Computed values

formula, space group, case, method, remark, largest local magnetic moment (spin contribution) [μB]
NiFeSb, R3m, -, AM05+U, -, 3.464
Zn17GaSe3S6Te9, Cm, -, r2SCAN meta-GGA, "doubtful: the moment doesn't fit the electron count, so bands are partly filled on this k-mesh", 0.171
Mn2ZnS3, Immm, "(001) surface, 5.3 Å film", HSE03, not the ground state, 4.317
SnGe3Si2N8, Pm, "In substituting for Si (site 1 of 2), 1 in 4", rSCAN, -, 0.258
LaBi2FeO6, R3, "Bi-site Cd (Cd_Bi) (6-fold site), 1/6 substitution", DFT (PBE), -, 4.003
CrPS4, C2/m, "two-dimensional structure, 1L", r2SCAN meta-GGA, -, 2.972
AlVSe4, P2/m, "two-dimensional structure, 2L", DFT-LDA, -, 0.004
EuS, Fm-3m, -, DFT (PBE), -, 7.053
Mg3ZnO4, R-3m, "neutral Mg vacancy (site 1 of 2), 32-atom cell", DFT (PBEsol), -, 0.239
MnFeC2O6, R-3, "C-site B (B_C), 1/8 substitution", DFT (PBEsol), "not the ground state; doubtful: differences from other cells or methods may come from unequal k-meshes, smearings or other settings", 4.107
ZnNi3O4, R-3m, -, DFT (PBEsol), -, 1.303
GdYGe2, Amm2, "(0 1 0) face, 4.3 Å slab", DFT (PBEsol), -, 7.049